First-principles data

compound & symmetry & method & remark & result \\
\hline
PtSeO4 & Cmcm & HSE06 & - & theoretical direct band gap 1.601 eV; hole effective mass (harmonic mean over directions) 2.984 m₀ \\
tetragonal MnCdSi & P4/nmm, #129 & PBEsol & not the ground state & density of electronic states g(E) within roughly 0.2 eV on either side of the Fermi level 0.560 states/eV per atom; spin polarization near E$_F$ -19.39 %; G$_{Hill}$ 46.54 GPa; Hill-averaged Young's modulus 123.5 GPa; single-crystal elastic constant C11 179.1 GPa; single-crystal elastic constant C12 103.5 GPa \\